Calculations on a Ge dangling bond (backed by three Ge) near the interface of HfO2 on Ge(001) (0.7 Å into the Ge from interface 2, the lower (001) face of Ge against HfO2, total charge 0, reaction: Ge• + HF → Ge-F + H) with HISS (remark: one path at one site in one model; the released atom ends up bonded, not free; an end point may not be fully relaxed; not checked against measurements) yield a forward activation energy of 0.14 eV.